crystal & system & theory & remark & ⟨ICOHP⟩ of intact Hf–O back bonds, before modification, surface Hf sites taking up 2 added F [eV] & mean ICOHP per intact Hf–O back bond in the modified surface, surface Hf carrying 2 added F [eV] \\
\hline
initially bare amorphous HfO2, after replacing 5.0 O per nm² by 2 F each & 1.20 nm² cell & r2SCAN+rVV10 & a rebuilt layer, which a real surface needn't reach; from a provisional projection; one patch of a glass that a learned potential made & -4.47 & -4.63 \\